Computed values

compound; method; energy change from the start [eV]
HfO2: monoclinic HfO2 with 2 Al added, and 2 Hf and 1 O removed, structure 9b6ef9; PBEsol; 0.28
Si: silicon with 4 Si added, in charge state +2, structure 03b74a; PBEsol; -0.32
InP: the InP(110) surface with 2 O and 2 H added, and 3 In removed, structure de3a7e; PBEsol; -2.34
SiO2: α-quartz with 1 N and 3 O added, in charge state −1, structure efd00d; PBEsol; -1.91
AlN: AlN with 2 B and 1 Si added, and 2 Al removed, in charge state +2, structure ce80c2; PBEsol; 0.60
BN: monolayer hexagonal BN with 1 O added, and 2 B and 1 N removed, structure 0bafca; DFT (r2SCAN); -1.07
SiC: 4H-SiC with 3 C and 1 H added, and 1 Si removed, in charge state +1, structure 521a68; PBEsol; -0.74
Al2O3: α-Al2O3 with 1 C, 1 N and 1 O added, and 2 Al removed, in charge state −1, structure f7f6ba; DFT (r2SCAN); -2.23
Ge: germanium with 2 C and 1 N added, and 4 Ge removed, in charge state −1, structure fd7cac; DFT (r2SCAN); -0.63
GaAs: GaAs with 2 N and 1 O added, and 1 As removed, in charge state +1, structure daaf36; PBEsol; -1.45
C: diamond with 1 B and 1 S added, and 4 C removed, structure c4b95b; PBEsol; -0.35
MoS2: monolayer MoS2 with 3 Mo removed, structure 8a8a54; DFT (r2SCAN); -0.59